{"compound": "Au5Ag", "space_group": "P-6m2", "system": "Pt substituting for Ag, 1 in 4", "method": "DFT-r2SCAN", "substitution energy E_sub [eV]": 0.17}
{"compound": "Pd6CuAs", "space_group": "C2/m, #12", "system": "point defect Zn_{Cu}, 1/4 substitution", "method": "r2SCAN+SOC", "remark": "doubtful: it includes the strain energy of another functional's geometry", "substitution energy E_sub [eV]": -0.73}
{"compound": "Ti2ZnN MAX phase", "system": "point defect Mo_{Ti}, 1/16 substitution", "method": "DFT-HSE06", "substitution energy E_sub [eV]": 1.86}
{"compound": "1T-TiS2", "space_group": "P-3m1", "system": "Ir substituting for Ti, 1 in 9", "method": "PET-MAD-S 1.6 (machine-learned potential)", "remark": "doubtful: it includes the strain energy of another functional's geometry", "substitution energy E_sub [eV]": 3.84}
{"compound": "LaScBi2O6", "space_group": "R3", "system": "Si substituting for Bi (site 2 of 2), 1 in 6", "method": "PET-OMat-S (machine-learned potential)", "remark": "doubtful: the cells may differ in a second way, such as a distortion that only some of them made, so their differences needn't come from the stated change", "substitution energy E_sub [eV]": -3.03}
{"compound": "indium antimonide-IV", "space_group": "Cmcm, #63", "system": "point defect Zr_{In} (site 2 of 2), 1/12 substitution", "method": "BEEF-vdW", "remark": "doubtful: it includes the strain energy of another functional's geometry", "substitution energy E_sub [eV]": -0.54}
{"compound": "Th5Pb3", "space_group": "P63/mcm", "system": "Y substituting for Th (8-fold site), 1 in 20", "method": "BEEF-vdW", "substitution energy E_sub [eV]": -0.29}
{"compound": "L12 TiCo3", "space_group": "Pm-3m", "system": "Nb substituting for Ti, 1 in 8", "method": "PET-OMat-S (machine-learned potential)", "substitution energy E_sub [eV]": 0.49}
{"compound": "Nb2MoCN2", "space_group": "P3m1", "system": "Hf substituting for Nb (next to 3 C and 3 N), 1 in 8", "method": "r2SCAN-L", "remark": "doubtful: it includes the strain energy of another functional's geometry", "substitution energy E_sub [eV]": -0.06}
{"compound": "BaLaCuS2Se", "space_group": "Cmcm, #63", "system": "point defect Cl_{Se}, 1/6 substitution", "method": "DFT-r2SCAN", "substitution energy E_sub [eV]": 0.40}
{"compound": "PdCo2NiGe2", "space_group": "P3m1, #156", "system": "point defect Mn_{Ni}, 1/6 substitution", "method": "MACE-MPA-0 (machine-learned potential)", "substitution energy E_sub [eV]": 0.14}
{"compound": "GeS2", "space_group": "P42/nmc", "system": "Br substituting for S, 1 in 16", "method": "PET-OMAD-S+D3(BJ) (machine-learned potential)", "substitution energy E_sub [eV]": 0.50}
{"compound": "Ti3Ag", "space_group": "P4/nmm, #129", "system": "point defect Cd_{Ag}, 1/8 substitution", "method": "DFT-HSE06", "substitution energy E_sub [eV]": -0.23}
{"compound": "FeIr5", "space_group": "P4/mmm, #123", "system": "point defect Mn_{Fe}, 1/8 substitution", "method": "MACE-MPA-0 (machine-learned potential)", "substitution energy E_sub [eV]": -0.38}
{"compound": "L21 TiCo2Al", "system": "point defect Cr_{Ti}, 1/8 substitution", "method": "MS0", "remark": "doubtful: it includes the strain energy of another functional's geometry", "substitution energy E_sub [eV]": 1.56}
{"compound": "SrPt3P", "space_group": "C2/m", "system": "Ba substituting for Sr, 1 in 6", "method": "DFT-PBEsol", "substitution energy E_sub [eV]": 0.35}
{"compound": "HfGeSi2O8", "space_group": "Cmm2", "system": "N substituting for O (next to 1 Ge, 1 Hf and 1 Si), 1 in 16", "method": "TM", "remark": "doubtful: it includes the strain energy of another functional's geometry", "substitution energy E_sub [eV]": 4.67}
{"compound": "CaS2O6", "system": "point defect Na_{Ca} in a sheet, 1/4 substitution", "method": "r2SCAN+D3(BJ)", "substitution energy E_sub [eV]": 5.46}
{"compound": "Ta3Pt", "space_group": "Pm-3n, #223", "system": "point defect Al_{Pt}, 1/8 substitution", "method": "DFT-r2SCAN", "substitution energy E_sub [eV]": 0.54}
{"compound": "BaIrIn4", "space_group": "Pmma", "system": "Hg substituting for In (next to 2 Ir), 1 in 16", "method": "SevenNet-l3i5 (machine-learned potential)", "substitution energy E_sub [eV]": 0.35}
{"compound": "Ir3PtGe4", "space_group": "Pm, #6", "system": "point defect As_{Ge} (next to 4 Ir and 2 Pt), 1/16 substitution", "method": "SevenNet-0 (machine-learned potential)", "substitution energy E_sub [eV]": 0.22}
{"compound": "La2ScInO6", "space_group": "P21/c, #14", "system": "point defect Pb_{In}, 1/4 substitution", "method": "r2SCAN+rVV10", "remark": "doubtful: it includes the strain energy of another functional's geometry", "substitution energy E_sub [eV]": 3.34}
{"compound": "β1-Cu3Al", "system": "point defect Ti_{Al}, 1/8 substitution", "method": "PET-MAD-S 1.6 (machine-learned potential)", "substitution energy E_sub [eV]": 0.99}
{"compound": "MgLa2GeO6", "space_group": "R-3", "system": "Zr substituting for La, 1 in 6", "method": "r2SCAN+D3(BJ)", "substitution energy E_sub [eV]": 3.62}